K₃Li₂Nb₅O₁₅ (P4/mbm, no. 127) (under biaxial strain of +3% in the (110) plane) was studied in HSE06, where its lattice parameter a equals 12.71 Å, its lattice parameter c equals 4.082 Å, its density ρ equals 4.210 g/cm^3, its mean NN distance equals 2.101 Å, its shortest Li–neighbor distance in the first coordination shell equals 2.086 Å and its maximum distance from Li to its first-shell neighbors equals 2.287 Å. In experiments on unstrained K3Li2Nb5O15 (tungsten bronze, P4bm), the density is 4.3 g/cm³ (single crystal).
C16H11N3 (P-1) (at 1 GPa) was studied in LDA (remark: doubtful), where its conduction-band effective mass equals 5.56 m_e.
LaAlSiO (P6₃mc, no. 186) (pressurized to 7.5 GPa) was studied in mTASK, where its calculated E_gap equals 1.19 eV.
Within PBEsol, NbCo₂B₄ (Immm, no. 71) is found to have a density of states within about 0.2 eV of the Fermi energy of 0.290 states/eV per atom, a G_Hill of 205.5 GPa, a Hill-averaged Young's modulus of 504.8 GPa, a Poisson's ratio (Voigt–Reuss–Hill average) of 0.228, a polycrystalline longitudinal elastic wave velocity vl of 8.961 km s⁻¹ and a S-wave velocity of the polycrystalline material of 5.318 km s⁻¹.
InGa3N2As2 (R3m) (at 8 GPa) was studied in r2SCAN, where its elastic stiffness coefficient c44 equals 26.58 GPa, its Poisson's ratio (Voigt–Reuss–Hill average) equals 0.346, its polycrystalline longitudinal elastic wave velocity vl equals 5.343 km s⁻¹, its S-wave velocity of the polycrystalline material equals 2.590 km s⁻¹ and its θD from the mean sound velocity equals 339.8 K.
Within HSE06, KWOsO₆ (P312, no. 149) is found to have a maximum site-projected spin moment of 2.221 μ_B and an optical transition energy (median) of 7.693 eV.
silver(I) selenide (Cmcm, no. 63) was studied in r2SCAN, where its S-wave velocity of the polycrystalline material equals 1.102 km s⁻¹ and its θD from the mean sound velocity equals 130.0 K. Experimentally, Ag2Se (P212121) has a Debye temperature of 141 K (298 K).
YScO4 (Cm) (-1% biaxial strain in the (001) plane) was studied in HSE06, where its maximum distance from O to its first-shell neighbors equals 2.300 Å and its lattice strain perpendicular to the (001) planes equals 0.997 %.
Within HSE06, Y₃Pt₂AuIn₃ (P6̄2m, no. 189) is found to have an average volume per atom of 21.9 Å3/atom.
rock-salt indium monoselenide (pressurized to 1.5 GPa) was studied in HSE12s, where its density of states within about 0.2 eV of the Fermi energy equals 0.441 states/eV per atom and its mean Fermi velocity ⟨vF⟩ equals 9.294 10⁵ m/s.
copper indium telluride (Pmn2₁, no. 31) was studied in HSE06, where its enthalpy of formation equals -0.37 eV per atom. As measured, CuInTe2 (I-42d) has a formation enthalpy of -107.1 kJ/mol.
Within r2SCAN, NaCl-type strontia (under biaxial strain of +1% in the (110) plane) is found to have a mh* (harmonic average over directions) of 1.004 m_e, a strain energy Es of 1.860 meV per atom and an average in-plane stress (σxx + σyy)/2 (tensile > 0) of 1.862 GPa.
Within HSE06, MgTiS₃ (C2/c, no. 15) (remark: doubtful: it includes the strain energy of another functional's geometry) is found to have an enthalpy of formation of -1.31 eV per atom.
Within PET-OMat-S (machine-learned potential), ZnAlAsSe (R3m) is found to have an enthalpy of formation of -0.60 eV per atom.
La₄AgPdSn₈ (Cm, no. 8) was studied in PBEsol, where its average volume per atom equals 26.6 Å3/atom.
Dy₂CuGa (P4/mmm, no. 123) (-2.25% strain applied along the [001] axis) was studied in HISS (remark: not the ground state), where its net spin moment equals 2.58 Bohr magnetons per atom.
Within HSE06+D3(BJ), ZrTaSn₂S₈ (P2/m, no. 10) (under biaxial strain of -1.2% in the (100) plane) is found to have a density of states within about 0.4 eV of the Fermi energy of 0.110 states/eV per atom.
Within optB88-vdW, Mn₃Ir (I4/mmm, no. 139) is found to have a density of states within about 0.2 eV of the Fermi energy of 1.409 states/eV per atom, a spin polarization around the Fermi energy of 7.75 % and a maximum site-projected spin moment of 0.504 μ_B. Experiment gives Mn3Ir (L12 (AuCu3 type), Pm-3m) an ordered moment of 2.6 μB (for Mn).
SrCoNi3O8 (R-3m) was studied in PBEsol, where its enthalpy of formation equals -1.28 eV per atom.
Within PBEsol, Cs2IrF5 (P4/mmm) (remark: doubtful: the gap is so narrow that the bands may be crossed or inverted) is found to have a calculated E_gap of 0.11 eV.
CsFeSb (P4/nmm, no. 129) (pressurized to 8 GPa) was studied in OFR2, where its density of states within about 0.2 eV of the Fermi energy equals 0.774 states/eV per atom and its maximum site-projected spin moment equals 2.155 μ_B.
Within PBEsol, In₂Ga₅PSb₆ (R3m, no. 160) (pressurized to 0.5 GPa) is found to have an average volume per atom of 28.7 Å3/atom.
Within r2SCAN, Ni₃Cu (Pmm2, no. 25) is found to have a density of states within about 0.2 eV of the Fermi energy of 0.996 states/eV per atom, a mean Fermi velocity ⟨vF⟩ of 2.738 10⁵ m/s, a spin polarization around the Fermi energy of -69.78 %, a maximum site-projected spin moment of 0.725 μ_B and an orbital moment of the most magnetic element of 0.050 μ_B.
Within MS1, lead(II) bromide (R3̄m, no. 166) is found to have a conduction-band effective mass of 0.46 m_e.